Calculated properties

compound, space group, case, theory, remark, result
reaction Mo(NH3)(Cp)* → Mo(NH2)(Cp)* + H* on Mo/N-terminated β-Mo2N(001), -, -, rev-vdW-DF2, this method missed its lab check, E_a from the adsorbed reactant 0.19 eV
clean Si(001)-2×1, -, "band of the rock of SiH3 bonded to Si (the lower in wavenumber of 2 such; one mode per cell) at the reacting site after the step Si2H6(g) → Si2H5* + H* (at the two atoms of one dimer (bare Si and bare C)), 2.4 nm² cell", DFT (PBEsol), "not checked against measurements; the product may have lower forms; rough, from few k-points", "I_IR per cell (in-plane, x + y) 12 km/mol"
gas-phase oxidative addition Ru(tmm)(CO)2 + HI → RuH(tmm)I(CO)2, -, tmm: trimethylenemethane, ωB97X-D3(BJ), "a species has a lower, rearranged form; a species is a high-lying triplet, not what would really form", I···H separation in the product after cleavage of this bond 3.37 Å; Mayer bond order of the broken I-H bond in the product 0.00; new Ru–I bond length in the product 2.61 Å; Mayer bond index for the Ru-I bond formed in the product 1.00; new Ru–H bond length in the product 1.59 Å; Mayer bond index for the Ru-H bond formed in the product 0.85
cubic copper, No. 225, "adsorbed atomic Se on the (111) surface, unreconstructed, with the A step (close-packed, with a square microfacet), on the vicinal (557) surface with terraces 12.4 Å wide, one Se per 7.6 Å of step, with Se at the step, in an hcp hollow, bonded to 2 Cu of the step's edge and 1 Cu of the terrace", DFT (PBEsol), -, "height relative to the unrelaxed step edge 1.71 Å; signed horizontal distance from the ideal, unrelaxed step edge (downhill positive) -0.67 Å; shortest Se-Cu interatomic distance 2.31 Å"
N(CH3)2 adsorbed on Al/Ni-terminated NiAl(110), -, 0.94 nm² cell, rev-vdW-DF2, the surface itself rearranges; at best metastable in rev-vdW-DF2, "WF at 6.4 per nm² 3.79 eV; Δq_Bader per adsorbate (mean, negative for electron gain) at 6.4 nm⁻² -0.75 e"
the reactant complex of the gas-phase abstraction Ru(EtCp)(dmpd) + H → Ru(cyclo[C(CH2CH2)CHCHCHCH])(dmpd) + H2, -, "doublet; dmpd: 2,4-dimethylpentadienyl", ωB97X-D3(BJ), -, "ΔS(298 K, 1 bar) relative to separated reactants -84.7 J/(mol K); Ru···H separation in the additional bonding contact between the reactants 1.59 Å; Mayer bond order of the additional Ru–H bond between the two reactants 0.85; sum of Hirshfeld charges on the atoms of the first reactant 0.09 e; net spin population on the first reactant fragment 0.95"
bare Ru(0001), -, "AlCl3 adsorbed on a full inhibitor layer of aniline (bound by aniline → C6H6N* + ½ H2; 1.9 per nm²), 1.57 nm² cell", optB88-vdW//r2SCAN+rVV10, not checked against measurements, molecular ΔE_ads (negative for binding) -2.46 eV
Lu-doped polar orthorhombic Hf0.5Zr0.5O2 (Pca2₁) with Lu on 6.25% of cation sites and charge-compensating vacancies on 1.56% of O sites, -, "(111) film at +2% biaxial strain, one quasi-random Hf15Zr15Lu2O63 cell, single domain, axis 1 the long one and 3 along the polarization as counted from fluorite", r2SCAN+rVV10, not checked against measurements, e33 piezoelectric coefficient -1.22 C/m²; e31 piezoelectric coefficient -2.06 C/m²; e32 piezoelectric coefficient -1.75 C/m²; e15 piezoelectric coefficient -0.30 C/m²; e24 piezoelectric coefficient 0.71 C/m²
cubic rhodium metal, No. 225, "free-standing 0.64 nm diameter [100] nanowire, 9 atoms per repeat, 300 K, current along the wire", RPBE on rescaled r2SCAN geometries, not checked against measurements; functionals differ widely on its moments, ballistic conductance G_b 3.65 G₀; ballistic conductance per unit area 0.847 ×10¹⁵ S/m²; ballistic conductance per area normalized to the bulk value 0.364; (σ/τ)/(σ/τ)_bulk at equal constant τ 0.0990; ratio of majority-spin to total ballistic conductance 40 %
reaction AlH3(NH3)(g) + e⁻ → AlH2(NH3)⁺(g) + H(g) + 2e⁻, -, -, ωB97M-V//ωB97X-D3(BJ), not checked against measurements, thermodynamic threshold (T = 0 K) 9.21 eV
molecular H2 at an interstitial site in a-InGaZnO4 generated with a cooling rate of 3 K/ps, -, "Fermi level at the conduction band minimum, against H2 gas", DD-PBE0, a learned potential made the glass; not checked against measurements, standard deviation in the energy of formation of non-dissociated H2 across sites adjoining voids (net charge 0) 0.05 eV
gaseous GaHFCl, -, name: chlorofluorohydridogallium, ωB97M-V//ωB97X-D3(BJ), not checked against measurements, adiabatic ionization energy (AIE) 11.45 eV; adiabatic electron affinity (AEA) 1.13 eV; anion VDE 2.34 eV